Calculated properties

Q: What does HSE give for 2H-molybdenum ditelluride (+0.75% [1-100] uniaxial strain)?
A: The computed bandgap energy is 1.10 eV.
When unstrained MoTe2 (2H, P63/mmc) is measured, the band gap is 1.0 eV.

Task: estimate the GGA-PBEsol result for C2Si3 (space group R3m).
Answer: computed bandgap energy 0.00 eV

Task: estimate the HSEsol result for FrRbCuAgTe2 (space group C2/m).
Answer: computed bandgap energy 1.23 eV

Task: estimate the RS-DDH+SOC result for Cd1 S2 Te1 Zn2 (space group Imm2).
Answer: computed bandgap energy 1.55 eV

Q: What does GGA-PBEsol give for Fr1 H1 Pt1 (space group Cmcm)?
A: The computed bandgap energy is 0.43 eV.

Task: estimate the MN15-L result for B2AsP (space group R3m) (2 + 2 superlattice).
Answer: computed bandgap energy 1.22 eV

Task: estimate the AM05 result for Al4 As5 B1 (space group I-4).
Answer: computed bandgap energy 1.20 eV

Q: What does EV93 give for Al3 N1 O3 (space group R-3m)?
A: The computed bandgap energy is 4.74 eV.

Q: What does LC-ωPBE give for ordered AlP0.8Sb0.2 (space group I-4m2)?
A: The computed bandgap energy is 5.53 eV.

Q: What does GGA-PBEsol give for Co3 Ni1 Si6 V2 (space group Fmm2)?
A: The computed bandgap energy is 0.00 eV.

Q: What does DFT-LDA give for Pt1 S1 Se1 (space group C2/m) ((100) in-plane biaxial strain of +2.4%, no out-of-plane cell relaxation)?
A: The computed bandgap energy is 0.50 eV.

Task: estimate the r²SCAN result for Ag4 Pd4 Pt1 (space group I4/mmm) (+1% [001] uniaxial strain).
Answer: computed bandgap energy 0.00 eV